First-principles data

optB88-vdW predicts that tetragonal Cu2ZnSnS4 (#112) (remark: doubtful) has a calculated largest E_g near the Fermi energy of 0.327 eV.
HISS predicts that lithium on the tantalum site (Li_Ta) in M-type GdTaO4 (site fraction 1/4) (remark: doubtful) has a calculated largest E_g near the Fermi energy of 3.487 eV.
DD-RSH-CAM gives boron on the aluminum site (B_Al) (site 1 of 3) in orthorhombic GaAl5As6 (#21) (site fraction 1/10) a calculated largest E_g near the Fermi energy of 1.849 eV and a calculated HOMO-LUMO gap of 1.849 eV.
HSE predicts that lanthanum on the barium site (La_Ba) in tetragonal BaO (#136) (site fraction 1/16) has a calculated largest E_g near the Fermi energy of 2.597 eV and a calculated HOMO-LUMO gap of 0.000 eV. When undoped BaO (rocksalt, Fm-3m) is measured, the band gap is 4.0 eV.
GGA-PBEsol predicts that antimony on the tellurium site (Sb_Te) in cubic ordered Mg0.75Hg0.25Te (#215) (site fraction 1/16) has a calculated largest E_g near the Fermi energy of 0.995 eV and a calculated HOMO-LUMO gap of 0.000 eV.
DSH gives a neutral native oxygen interstitial (O_i) in cubic K3CoN6O12 (#202) (calculated in a cell of 44 atoms) a calculated largest E_g near the Fermi energy of 7.020 eV and a calculated HOMO-LUMO gap of 7.020 eV.
GGA-PBEsol gives antimony on the tin site (Sb_Sn) (site 1 of 2) in rhombohedral NaLiSn2Br6 (#146) (site fraction 1/6) a calculated largest E_g near the Fermi energy of 1.493 eV and a calculated HOMO-LUMO gap of 0.000 eV.
HSE gives bismuth on the selenium site (Bi_Se) in rhombohedral BeZnSeTe (#160) (site fraction 1/7) a calculated largest E_g near the Fermi energy of 1.313 eV, a net spin magnetic moment per cell of 1 Bohr magnetons and a maximum local spin moment of 0.280 Bohr magnetons.